Computed values

Within r2SCAN+rVV10, Rb₂La₂CeS₆ (C2/m, monoclinic) is found to have a field gradient Vzz (Rb) of -4.24 ×10²¹ V/m², a field gradient's asymmetry (Rb) of 0.12, a quadrupole coupling size (Rb) of 13.7 MHz, a highest NQR line (Rb) of 6.87 MHz, a field gradient Vzz (La) of 8.23 ×10²¹ V/m² and a field gradient's asymmetry (La) of 0.01. Within r²SCAN, KLaPdO₃ (C2/m, monoclinic) is found to have a field gradient Vzz (K) of -0.94 ×10²¹ V/m², a field gradient's asymmetry (K) of 0.08, a quadrupole coupling size (K) of 1.37 MHz, a highest NQR line (K) of 0.683 MHz, a field gradient Vzz (La) of 5.47 ×10²¹ V/m² and a field gradient's asymmetry (La) of 0.96. Within r2SCAN+U, NiSnSbO₆ (C2/c, monoclinic) is found to have a field gradient Vzz (Ni) of 8.09 ×10²¹ V/m², a field gradient's asymmetry (Ni) of 0.09, a quadrupole coupling size (Ni) of 31.7 MHz, a highest NQR line (Ni) of 15.9 MHz, a field gradient Vzz (Sn) of 8.58 ×10²¹ V/m² and a field gradient's asymmetry (Sn) of 0.86. Within r²SCAN, Ta₃RuN (Cmcm, orthorhombic) is found to have a field gradient Vzz (Ru) of -9.20 ×10²¹ V/m², a field gradient's asymmetry (Ru) of 0.81, a quadrupole coupling size (Ru) of 102 MHz, a highest NQR line (Ru) of 27.9 MHz, a field gradient Vzz (N) of -0.62 ×10²¹ V/m² and a field gradient's asymmetry (N) of 0.69.